We ran HSE06-D3(BJ)//r2SCAN+rVV10 on the reaction Zn(C2H5)2(g) → ZnC2H5* + C2H5* (dissociative adsorption; ZnC2H5 goes to the N atom and C2H5 to the In atom) at two bonded surface atoms (bare In and bare N) on clean InN(10-10) surface (lateral cell area of 1.61 nm²) (remark: not checked against measurements) and found that its reactant adsorption energy (negative if bound) is -1.86 eV and its overall reaction energy, from the separated reactants to the product is -2.83 eV. We ran HSE06-D3(BJ)//r2SCAN+rVV10 on the etch step (*N)2SiF2 + SF4(g) → (*N)SiF3 + *N(SF3) (SF4 breaking the Si-N back bond; once the site has reacted with 1 HF; the site also has a dative bond to *NH2) on β-Si3N4(0001) with 6.0 NH2 and 6.0 NH per nm² (1.50 nm² cell) (remark: not checked against measurements) and found that its E_ads of the reactant (negative if bound) is -0.62 eV and its energy of the product state with respect to the non-interacting reactants is 0.51 eV. We ran RPBE//r2SCAN+rVV10 on the reaction O-GeH3* + H2O → O-GeH2(OH)* + H2 (co-reactant's ligand exchange; following O-H* + Ge2H6 → O-GeH3* + GeH4; the grafted Ge is bonded to one O of the surface; GeH3 = germyl) on (101) surface of α-cristobalite SiO2 with 4.9 Q³ silanols per nm² (lateral cell size 1.63 nm²) (remark: not checked against measurements) and found that its E_ads before reaction (negative = bound) is -0.31 eV, its energy of the separated products relative to the separated reactants is -0.33 eV, its pre-desorption reaction energy E_rxn (vs. separated reactants) is -0.30 eV and its desorption energy of the gaseous byproduct is -0.03 eV. We ran ωB97M-V//r2SCAN+rVV10 on the reaction BH3(g) → BH2* + H* (dissociative adsorption) at the two atoms of one dimer (bare C and bare C) on otherwise H-passivated diamond(001)-2×1 (lateral cell area of 1.01 nm²) (remark: not checked against measurements) and found that its reactant adsorption energy (negative if bound) is -0.11 eV and its overall reaction energy, from the separated reactants to the product is -3.85 eV. When the etch step (*Si)2(*SiBr)SiBr + NH3(g) → (*Si)2(*SiBr)Si(NH2) + HBr(g) (NH3 replacing Br) on Si(100)-2×1 with the dangling bond of every dimer atom saturated by one Br (1.18 nm² slab model) is calculated with HSE06-D3(BJ)//r2SCAN+rVV10 with a ωB97M-V cluster correction (remark: not checked against measurements), the E_ads of the reactant (negative if bound) is -0.17 eV, the energy of the separated products relative to the separated reactants is 0.43 eV, the energy change on forming the adsorbed products from the separated reactants is 0.28 eV and the desorption energy E_des of the volatile product is 0.15 eV. When the ligand transfer Cl* + H(Me2amd) → Me2amd* + HCl (Me2amd = N,N'-dimethylacetamidinate), which hands Me2amd to the added Co atom (originally bonded to 4 Cl) on (10-14) surface of CoCl2 with one extra CoCl2 unit (A = 1.49 nm² per surface cell) is calculated with rev-vdW-DF2//r2SCAN+rVV10 (remark: not checked against measurements), the reactant adsorption energy before reaction (negative means binding) is -2.03 eV, the net reaction energy including product desorption, relative to the separated reactants is -0.58 eV, the energy of the adsorbed product state with respect to the separated reactants is -0.99 eV and the desorption energy of the product molecule is 0.41 eV. We ran ωB97M-V//r2SCAN+rVV10 on the ligand transfer O* + Htfac → O-H* + tfac* (tfac = trifluoroacetylacetonate), which hands tfac to a top Mg atom (originally bonded to 5 O) on clean MgO(100) surface (A = 1.41 nm² per surface cell) (remark: not checked against measurements) and found that its reactant adsorption energy before reaction (negative means binding) is -0.96 eV and its reaction energy ΔEr from the isolated reactants to the product is -1.81 eV. We ran rev-vdW-DF2//r2SCAN+rVV10 on the reaction O-AlEt2* + OH → O-AlEt(OH)* + Et (ligand's substitution by a radical; following O-H* + AlEt3 → O-AlEt2* + C2H6; the grafted Al is bonded to one O and one OH of the surface) on hydroxylated α-Al2O3(0001) surface (15.3 bridging OH nm⁻²) (lateral cell area of 1.37 nm²) (remark: not checked against measurements; an electron probably moves on adsorption; the surface has already gained unpaired spins) and found that its reactant adsorption energy (negative if bound) is -2.27 eV.